Simulation summary

At the r²SCAN+rVV10 level, the cesium indium telluride CsIn2Te4 [C2/m, #12] shows an enthalpy of formation of -0.63 eV/atom.